Computed values

According to DFT (PBEsol), Sn substituting for Li in Heusler LiAg2In (space group Fm-3m) (1 in 8) has a substitutional energy of 1.00 eV.
According to SCAN, Sn substituting for Ga in InGaSc2N4 (space group P3m1) (1 in 4) (remark: doubtful: it includes the strain energy of another functional's geometry) has a substitutional energy of 1.78 eV.
According to rev-vdW-DF2, Sc_{Ca} in cubic perovskite CaO3Sn (space group Pm-3m, No. 221) (1/8 substitution) (remark: doubtful: it includes the strain energy of another functional's geometry) has a substitutional energy of 2.54 eV.
At the DFT-LDA level, C substituting for N (next to 3 Hf and 3 Zr) in HfZrTiN3 (space group P3m1) (1 in 12) (remark: doubtful: it includes the strain energy of another functional's geometry) shows a substitutional energy of 2.29 eV.
According to MACE-MPA-0 (machine-learned potential), Al_{Co} in cubic Co4NbTi (space group F-43m, No. 216) (1/16 substitution) has a substitutional energy of -0.73 eV.
According to DFT (PBEsol), Ga substituting for Ge in Li2PbGeS4 (space group I-42m) (1 in 4) has a substitutional energy of 0.56 eV.
At the DFT (PBE) level, Al_{Sn} in ζ′-Au5Sn (1/4 substitution) (remark: doubtful) shows a substitutional energy of -0.51 eV.
At the SevenNet-l3i5 (machine-learned potential) level, Mn_{Mo} in rhombohedral Al10MoNb (space group R-3, No. 148) (1/4 substitution) shows a substitutional energy of 0.79 eV.
According to PET-OMat-S (machine-learned potential), Pb substituting for Bi (site 1 of 2) in Bi3Se4 (space group R-3m) (1 in 12) (remark: doubtful: it includes the strain energy of another functional's geometry) has a substitutional energy of -1.00 eV.
According to DFT (PBE), Cd_{In} in CuPt-type In0.5Ga0.5As (1/7 substitution) has a substitutional energy of 0.77 eV.
According to SevenNet-0 (machine-learned potential), Si_{Ga} in hexagonal GaRu3 (space group P63/mmc, No. 194) (1/6 substitution) has a substitutional energy of -0.68 eV.
According to DFT (PBE), O substituting for N (next to 2 Al and 4 Sc) in AlSc4N5 (space group I4/m) (1 in 15) (remark: doubtful: it includes the strain energy of another functional's geometry) has a substitutional energy of -3.06 eV.